Crystal	Space group	Case	Functional	Remark	E(1+/1−) - E_VBM [eV]	E_CBM - E(1+/1−) [eV]
CsCdAsSe3	#14	substitutional erbium impurity at the cadmium site (ErCd)	r²SCAN+rVV10 with HSE06 band edges	4f levels left out	1.64	1.19